Calculated properties

Formula & Space group & System & Method & Remark & Result \\
\hline
ordered Ba0.75Sr0.25Mg & #123 & under uniaxial strain of -1.5% in the [001] direction & DFT (LDA) & - & average volume per atom 36.1 A^3/atom \\
Cr1 Rh6 Ru2 & #12 & +2.4% biaxial strain parallel to (001) & SevenNet-0 (machine-learned potential) & - & ΔE vs. the undeformed cell 15.46 meV/atom; mean in-plane stress σ_∥ (positive = tensile) 7.035 GPa \\
Mo1 Pt4 Si6 W1 & #6 & -1% biaxial strain parallel to (001) & DFT (r2SCAN) & - & unit-cell parameter a 5.445 angstrom; b-axis length 3.464 angstrom; c lattice constant 9.264 angstrom; ρ 11.68 g/cc; average nearest-neighbour interatomic distance 2.431 angstrom; shortest Mo nearest-neighbour distance 2.515 angstrom \\
Ir2 Pb3 Ru1 Sc3 & #189 & - & LAK & doubtful & density of states within about 0.2 eV of the Fermi energy 0.427 states/eV per atom \\
Rh7Sn3 & C2/m & at 6 GPa & DFT (r2SCAN) & - & density of states within about 0.2 eV of the Fermi energy 0.562 states/eV per atom \\
Nb1 Se4 Zr1 & #10 & under uniaxial strain of +3% in the [001] direction & hybrid DFT (HSE06) & - & density of states within about 0.2 eV of the Fermi energy 0.298 states/eV per atom \\
akimotoite (MgSiO3) & R-3 & -4.5% uniaxial strain along [1-100] & AK13 & - & conduction-band effective mass 0.48 mₑ \\
CoNi3Cu2 & P3m1 & +2.4% uniaxial strain along [11-20], other dimensions held & PBEsol+DMFT & - & maximum dynamically screened moment of a d shell in the paramagnetic state 1.092 μB; maximum instantaneous local moment of a d shell 1.709 μB; quasi-particle mass in units of the bare band mass 2.399 \\
Ag1 Cu5 Ni2 & #12 & - & hybrid DFT (HSE06) & - & density of states within about 0.2 eV of the Fermi energy 0.243 states/eV per atom; spin polarization around the Fermi energy -15.51 %; largest atomic spin magnetic moment 0.875 μB \\
SrMg5P4 & P-3m1 & - & DFT (PBEsol) & - & average volume per atom 20.9 A^3/atom \\
Gd1 O12 Sc4 Y3 & #6 & - & hybrid DFT (HSE06) & - & calculated band gap E_g 6.32 eV \\
Co1 Mn2 Ni9 & #123 & - & AM05+SOC & - & calculated band gap E_g 0.00 eV \\
Se1 Sn3 Te5 Zn3 & #10 & - & DFT (r2SCAN) & - & density of states within about 0.4 eV of the Fermi energy 0.237 states/eV per atom \\
Ge1 Ni7 & #187 & - & rVV10 & - & average volume per atom 11.4 A^3/atom \\
InB3P3As & Cm & at 6 GPa & DFT (r2SCAN) & - & average volume per atom 14.7 A^3/atom \\
Al3 Ga1 N7 Sc3 & #160 & under uniaxial strain of -1% in the [1-100] direction & PET-MAD-S 1.6 (machine-learned potential) & - & ΔE vs. the undeformed cell 1.219 meV/atom; tension-positive uniaxial stress -4.104 GPa \\
C8H6IN & #2 & - & rVV10 & without LO-TO splitting & highest Γ-point phonon frequency 3120 1/cm \\
ZrSnSSe3 & - & sheet & hybrid DFT (HSE06) & - & EA 5.91 eV \\
Al2 Cd2 S4 Se1 & #164 & - & PET-OMat-S+D3(BJ) (machine-learned potential) & - & average volume per atom 21.6 A^3/atom \\
Sc4AsSe3 & Cmmm & +1.5% uniaxial strain along [010] & DFT (PBEsol) & - & calculated band gap E_g 0.00 eV \\
Cd2 Eu1 Sb2 & #164 & - & rMS-RPBEl & - & density of states within about 0.2 eV of the Fermi energy 0.470 states/eV per atom; spin polarization around the Fermi energy 93.08 %; largest atomic spin magnetic moment 6.634 μB \\
B4 Ta3 Ti1 & #25 & under uniaxial strain of +1.2% in the [001] direction & DFT (PBEsol) & - & density of states within about 0.2 eV of the Fermi energy 0.243 states/eV per atom; ΔE vs. the undeformed cell 2.322 meV/atom; tension-positive uniaxial stress 5.602 GPa \\
Ge2 La1 Ni1 Sn1 & #107 & - & DFT (PBEsol) & - & average volume per atom 20.0 A^3/atom \\
Cs2 Cu1 H4 & #139 & - & DFT (LDA) & doubtful: the smearing may have much effect on the result & net spin moment 0.00 μB/atom \\
As1 Cr1 Zr1 & #62 & with the lattice vectors of ZrCrP & MACE-MPA-0 (machine-learned potential) & - & VRH shear modulus G 77.68 GPa; aggregate Young's modulus Y (VRH) 209.0 GPa; ν (Hill average) 0.345; polycrystalline longitudinal elastic wave velocity v_l 6.350 km s⁻¹; transverse elastic wave velocity in the polycrystal 3.088 km s⁻¹; elastic Debye temperature θ_D 420.5 K \\
S5 Se1 Sn3 & #146 & - & evGW0@r2SCAN & - & calculated band gap E_g 2.37 eV \\
NiSe5SF2 & P1 & - & hybrid DFT (HSE06) & - & calculated band gap E_g 1.99 eV \\
Al1 Co2 Cu1 & #123 & - & EAM (force field) & - & average volume per atom 12.6 A^3/atom \\
C4 W1 Zr4 & #87 & - & MS1 & - & density of states within about 0.2 eV of the Fermi energy 0.392 states/eV per atom \\
C1 Ni3 & #182 & - & DFT (r2SCAN) & - & average volume per atom 9.6 A^3/atom \\
Cl2 Pb1 S1 Sr1 & #10 & - & r2SCAN+rVV10 & - & directional harmonic mean hole mass ⟨1/m_h*⟩⁻¹ 1.875 mₑ \\
As2 Mg2 P1 Sb1 Si2 & #1 & - & mBJ & - & calculated E_g^dir 1.517 eV \\